Ti$_{7}$VN$_{8}$ in Fm$\bar{3}$m was studied in r2SCAN, where its magnetization M equals 0.1 μB per atom.